Computed values

## beta-cristobalite silicon dioxide(1 1 0) [I4̄2d, no. 122], 10.6 Å film
DFT (PBEsol) results
VBM depth below vacuum: 8.17 eV
experiment: SiO2 (amorphous): ionisation energy 9.4 eV

## orthorhombic BC₂N(1 1 0) [P222₁, no. 17], 10.2 Å film
DFT (PBEsol) results
VBM depth below vacuum: 5.51 eV

## orthorhombic TiPtSiGe(1 0 0) [Pmn2₁, no. 31], 3.6 Å film
r2SCAN meta-GGA results
VBM depth below vacuum: 4.15 eV

## MgH₄ZnO₄, neutral O vacancy (V_O) (2-fold site) in a sheet, 20-atom cell
DFT-LDA results
remark: doubtful
VBM depth below vacuum: 4.42 eV

## hexagonal Ge₃Si(101̄0) [P6₃mc, no. 186], 3.4 Å film, hydrogen-capped
WC results
VBM depth below vacuum: 4.83 eV

## In2SeS [R3m], sheet, 3 layers
PBE0@PBE results
remark: doubtful
VBM depth below vacuum: 6.14 eV

## tetragonal In₂GaSb₃(1 0 0) [I4̄m2, no. 119], 6.9 Å film
DFT (PBE) results
VBM depth below vacuum: 4.56 eV

## Sn2GeSi [P3m1], (11-20) surface, 6.3 Å film, hydrogen-capped
r2SCAN meta-GGA results
VBM depth below vacuum: 5.13 eV

## Sn₃GeS₂Se₆, two-dimensional structure
DFT (PBEsol) results
remark: doubtful
VBM depth below vacuum: 5.90 eV

## rhombohedral GaAlO₃(0001) [R3̄, no. 148], 17.7 Å film
DFT (PBEsol) results
VBM depth below vacuum: 6.66 eV

## orthorhombic Ti₂N₂O(0 1 0) [Cmc2₁, no. 36], 12.0 Å film
DFT-LDA results
VBM depth below vacuum: 4.86 eV

## tetragonal AgO₄I(1 0 0) [I4̄2m, no. 121], 5.2 Å film
HSE06 hybrid DFT results
VBM depth below vacuum: 7.98 eV

## orthorhombic magnesium orthostannate (Mg₂SnO₄) [Pbam, no. 55], (1 0 0) face, 10.4 Å film
HSE06 hybrid DFT results
VBM depth below vacuum: 7.67 eV

## rhombohedral In₂TeSe [R3m, no. 160], two-dimensional structure, 2 layers
DFT-LDA results
remark: doubtful
VBM depth below vacuum: 5.20 eV

## tantalum iridium telluride (TaIrTe₄), two-dimensional structure
optB88-vdW results
VBM depth below vacuum: 4.54 eV

## trigonal HfSSe [P3m1, no. 156], two-dimensional structure, 2 layers
PBE+D3(BJ) results
VBM depth below vacuum: 5.70 eV

## LaY4N5 [R-3m], (11-20) surface, 7.0 Å film
r²SCAN+rVV10 results
VBM depth below vacuum: 2.84 eV

## Li2GeO3 [Cmc21], (100) surface, 14.4 Å film
RPBE results
VBM depth below vacuum: 6.06 eV

## monoclinic WMoS₄ [Pm, no. 6], two-dimensional structure, 4 layers
HSE06@PBE results
remark: doubtful
VBM depth below vacuum: 5.40 eV

## tetragonal BeZnO₂(1 1 0) [I4̄2d, no. 122], 7.6 Å film
HSE06@PBE results
VBM depth below vacuum: 7.68 eV

## KLuF4 [R-3m], (11-20) surface, 3.9 Å film
optB88-vdW results
VBM depth below vacuum: 7.45 eV

## Pb₃Bi₂Sb₄Te₁₂, two-dimensional structure
HSE06 hybrid DFT results
VBM depth below vacuum: 5.55 eV

## trigonal Zn₃SSe₂(112̄0) [P3m1, no. 156], 4.0 Å film
PBE+D4 results
VBM depth below vacuum: 5.92 eV

## trigonal InY₂AlN₄(112̄0) [P3m1, no. 156], 5.4 Å film
HSE06@PBE results
VBM depth below vacuum: 4.59 eV